Simulation summary

Sn₄As₃ [R-3m, no. 166]; PBE+D3 (remark: the same as without the splitting, since it is a metal in PBE+D3); highest zone-center phonon frequency with LO-TO splitting 167 cm-1
BaMnO3 [P63mc]; r²SCAN+U, harmonic (remark: with Born charges and ε∞ in PBEsol+U); highest zone-center phonon frequency with LO-TO splitting 676 cm-1
Mg2Si [Fm-3m]; HSEsol; highest zone-center phonon frequency with LO-TO splitting 358 cm-1; long-wavelength LO phonon frequency ωLO 358 cm-1 [experiment: zone-centre LO phonon = 350 cm⁻¹ (300 K, free-carrier Drude term subtracted, dispersive Fourier reflection spectroscopy)]
Be [P63/mmc]; MS2 (remark: the same as without the splitting, since it has no polar mode); highest zone-center phonon frequency with LO-TO splitting 690 cm-1
rutile RuO₂; DFT-HSE06; highest zone-center phonon frequency with LO-TO splitting 793 cm-1
KV₄O₁₀ [Cmcm, no. 63]; vdW-DF3-opt2 (remark: the same as without the splitting, since it is a metal in vdW-DF3-opt2); highest zone-center phonon frequency with LO-TO splitting 1046 cm-1
SiP2O7 [Pa-3]; r²SCAN, harmonic; highest zone-center phonon frequency with LO-TO splitting 1362 cm-1
CuFeS2 [I-42d]; revPBE+D3 (remark: D3 may have made this false; the same as without the splitting, since it is a metal in revPBE+D3); highest zone-center phonon frequency with LO-TO splitting 398 cm-1